Computed values

reaction 1/3 [CuCl]3(g) + 1/2 HCHO(g) → Cu(s) + 1/2 CO(g) + HCl(g) by rev-vdW-DF2 (remark: this method missed its lab check, putting depositions too far uphill) => ΔE_elec of reaction -0.03 eV, Gibbs free energy of reaction at 200 °C and 1 bar partial pressure of each gas -0.47 eV, Gibbs free energy of reaction at 300 °C and 1 bar partial pressure of each gas -0.55 eV, Gibbs free energy of reaction at 400 °C and 1 bar partial pressure of each gas -0.63 eV